Simulation summary

a-SiO2 with F at an areal density of 4.1 × 10¹⁴ cm⁻², etch step (*O)2SiF2 + ClF3(g) → (*O)SiF3 + *OClF2 (ClF3 breaking the Si-O back bond), 1.45 nm² slab cell, reaction at the Si with starting bonds of 1.56 and 1.58 Å to F and 1.60 and 1.61 Å to O, of which the 1.61 Å one is cleaved | HSE06-D3(BJ)//r2SCAN+rVV10 (remark: not checked against measurements; one patch of a glass that a learned potential made; one site of one small amorphous model; the surface is metastable, as it has a lower form) | initial-state adsorption energy E_ad (negative for binding): -0.37 eV | E(product) − E(separated reactants): -0.11 eV
Ge(111) with a single hydrogen atom chemisorbed on each first-layer germanium atom, etch step (*Ge)GeH2(OH) + H2O(g) → *GeH + GeH2(OH)2(g) (H2O breaking the last Ge-Ge back bond), 1.25 nm² surface cell | HSE06-D3(BJ)//r2SCAN+rVV10 with a CCSD(T) cluster correction (remark: not checked against measurements) | initial-state adsorption energy E_ad (negative for binding): -0.28 eV | reaction energy from separated reactants to separated products: 0.34 eV | ΔE (separated reactants → adsorbed products): 0.12 eV | desorption energy E_des of the volatile product: 0.22 eV